At the GGA-PBEsol level, zirconium volume diffusion in crystalline fcc aluminum (remark: the same calculation in r2SCAN missed its lab check) shows an energy of the substitutional Zr above the most stable state of Zr there of 0.00 eV and an energy of the pair of substitutional Zr and a vacancy on Al sites above the most stable state of Zr there of 0.65 eV.

At the r2SCAN meta-GGA level, diffusion of Zr along the coincidence interface between Rh(111) and Ti-terminated TiN(111) (16:13 coincidence cell, rotation angle 13.9°, TiN strained by -0.4% and -0.4%) (remark: this method missed its lab check; an idealized interface) shows an energy of the substitutional Zr above the most stable state of Zr there of 0.00 eV.